{"compound": "O2-LCO(11-20) slab", "system": "4.2 Å film", "method": "PBE+U", "electron affinity [eV]": 4.57}
{"compound": "aluminum nitride (AlN)", "system": "(110) surface slab, about 11 Å thick", "method": "HSE06@PBE", "electron affinity [eV]": 2.66}
{"compound": "Cd2Zn2S3Te", "space_group": "P3m1", "system": "(11-20) surface, 4.0 Å film", "method": "PBEsol", "electron affinity [eV]": 3.40}
{"compound": "Hf2ZrS6", "system": "free-standing 2D crystal", "method": "r²SCAN", "electron affinity [eV]": 5.16}
{"compound": "tetragonal hafnia(100) slab", "system": "19.7 Å film", "method": "HSE06@PBE", "electron affinity [eV]": 1.49, "observed": "HfO2 (phase not stated): electron affinity 2.5 eV"}
{"compound": "baddeleyite-type TiO2", "space_group": "P21/c", "system": "(001) surface, 7.5 Å film", "method": "r²SCAN", "electron affinity [eV]": 4.74, "observed": "TiO2 (phase not stated): electron affinity 4.2 eV (approximate, solar cell photoanode)"}
{"compound": "Cd2SeTe(11-20) slab", "space_group": "#156", "system": "6.6 Å film", "method": "HSEsol", "electron affinity [eV]": 3.59}
{"compound": "GaB3N3As", "space_group": "#8", "system": "free-standing 2D crystal, 1 layer", "method": "r²SCAN", "remark": "doubtful", "electron affinity [eV]": 2.66}
{"compound": "Sn2SiGe3(11-20) slab", "space_group": "#156", "system": "4.2 Å film, hydrogen-capped", "method": "rev-vdW-DF2", "electron affinity [eV]": 3.29}
{"compound": "half-Heusler LiCdAs(110) slab", "system": "6.7 Å film", "method": "PBEsol", "electron affinity [eV]": 3.82}
{"compound": "GST124 (GeSb2Te4)", "space_group": "#160", "system": "free-standing 2D crystal, 1 layer", "method": "HSE06", "remark": "doubtful", "electron affinity [eV]": 4.77}
{"compound": "SnSiC2", "space_group": "P3m1", "system": "(11-20) surface, 8.4 Å film", "method": "PBE", "electron affinity [eV]": 4.51}